[PBEsol] (101) surface of α-cristobalite SiO₂ with 4.9 Q³ silanols/nm², band of the antisymmetric C-H stretch of CH2 bonded to C and O (the higher in wavenumber of 2 such; one mode per cell) at the reacting site after the step O-HfCl3* + glycol → O-HfCl2(OCH2CH2OH)* + HCl (earlier: HfCl4 binds at O-H and loses Cl as HCl), 1.6 nm² surface cell (remark: such values missed their lab check in r2SCAN+rVV10; another conformer than in r2SCAN+rVV10; the product may have lower forms): harmonic vibrational wavenumber ν̃ = 3020 cm-1